Simulation summary

| formula | space group | functional | ΔE_mix vs. Pm-3m Cu4N and Pm-3m Mn4N [meV atom⁻¹] |
|---|---|---|---|
| MnCu3N | Pm-3m, No. 221 | PET-OMat-S (machine-learned potential) | 271.9 |